| Formula | Space group | Method | Result |
|---|---|---|---|
| Cr3GaC2 | P63/mmc | r2SCAN | occupation n_3d per Cr atom 5.0; centre of gravity of the occupied Cr 3d states with respect to the Fermi energy -2.65 eV; occupation n_4s per Ga atom 1.2; centre of gravity of the occupied Ga 4s states with respect to the Fermi energy -6.37 eV; occupation n_4p per Ga atom 2.1; centre of gravity of the occupied Ga 4p states with respect to the Fermi energy -3.41 eV |
| Ag3ThBr2Cl6 | C2/m | r2SCAN+rVV10 | unscreened intraband plasma energy 1.29 eV; minimum principal-axis bare plasma energy ħω_p,min 1.06 eV; first (lowest) plasmon energy 0.98 eV; extent of the optically clear region above the plasmon energy 0.00 eV; solar absorptance at zero transmittance 88 %; daylight transmittance of a 10 nm film 93 % |